Q: What does r²SCAN+rVV10 give for a film of cubic TiN(100) on zircon-type CaCrO4(100) (remark: this method failed a lab check: work of separation)?
A: The work of separation is 1.06 J/m².

Q: What does r²SCAN+rVV10 give for a film of cubic TiIr3(110) on α-BaCu2S2(100) (remark: this method failed a lab check: work of separation)?
A: The work of separation is 2.76 J/m².

Q: What does r²SCAN+rVV10 give for a film of tetragonal XeIF7(112) on cubic CdS(110)?
A: The work of separation is 0.264 J/m², the minimum atom–atom distance between film and substrate is 2.53 Å and the interfacial dipole energy is -0.189 eV.

Task: estimate the r²SCAN+rVV10 result for a film of cubic PbSe(100) on tetragonal SnO2(100).
Answer: work of separation 0.434 J/m², minimum atom–atom distance between film and substrate 2.67 Å and interfacial dipole energy -1.02 eV

Q: What does r²SCAN+rVV10 give for a film of orthorhombic AlInN2(110) [wurtzite (10-10)] on rhombohedral Ba2NF(01-12)?
A: The work of separation is 1.00 J/m², the minimum atom–atom distance between film and substrate is 2.15 Å and the interfacial dipole energy is 2.13 eV.

Q: What does r²SCAN+rVV10 give for Ir(001)/ZrO2-terminated BaZrO3(001) (remark: this method failed a lab check: a work of adhesion's change between two substrates)?
A: The work of separation is 1.88 J/m², the work of adhesion (limited to the metal's work of cohesion) is 1.88 J/m² and the θc is 118 degrees.

Task: estimate the r²SCAN+rVV10 result for a film of fcc Au(111) on orthorhombic BiVO4(010), coincidence cell 2 (remark: this method failed a lab check: work of separation).
Answer: work of separation 0.642 J/m²

Q: What does r²SCAN+rVV10 give for Fm-3m Al(110) on Pm-3m RuAl(110), fit 4?
A: The work of separation is 3.55 J/m², the minimum atom–atom distance between film and substrate is 2.37 Å and the work function difference (Al minus RuAl) is -0.632 eV.

Q: What does r²SCAN+rVV10 give for a film of fluorite-type PtIn2(111) on fcc Pt(110)?
A: The work of separation is 3.47 J/m², the minimum atom–atom distance between film and substrate is 2.60 Å and the work function difference (PtIn2 minus Pt) is -1.16 eV.

Task: estimate the r²SCAN+rVV10 result for a film of C49 ZrSi2(010) on rhombohedral BaTiF6(10-10) (remark: this method failed a lab check: work of separation).
Answer: work of separation 1.16 J/m²

Q: What does r²SCAN+rVV10 give for a film of trigonal AgScSe2(10-10) on orthorhombic AlGaN2(110) [wurtzite (10-10)]?
A: The work of separation is 0.964 J/m², the minimum atom–atom distance between film and substrate is 1.93 Å and the interfacial dipole energy is 1.05 eV.

Q: What does r²SCAN+rVV10 give for a film of hexagonal NbN(10-10) on cubic Li2S(111) (remark: this method failed a lab check: work of separation)?
A: The work of separation is 0.422 J/m².

Q: What does r²SCAN+rVV10 give for a film of rhombohedral RhF3(0001) on tetragonal CdAs2(100)?
A: The work of separation is 2.39 J/m², the minimum atom–atom distance between film and substrate is 1.87 Å and the interfacial dipole energy is 2.61 eV.

Q: What does r²SCAN+rVV10 give for a film of cubic ScAl3(110) on perovskite SrBiO3(010) (remark: this method failed a lab check: work of separation)?
A: The work of separation is 3.87 J/m².

Q: What does r²SCAN+rVV10 give for a film of hexagonal Ti(10-10) on orthorhombic Y3TaO7(110) (remark: this method failed a lab check: work of separation)?
A: The work of separation is 2.64 J/m².

Q: What does r²SCAN+rVV10 give for a film of orthorhombic NiGe(101) on proustite Ag3AsS3(11-20) (remark: this method failed a lab check: work of separation)?
A: The work of separation is 1.56 J/m².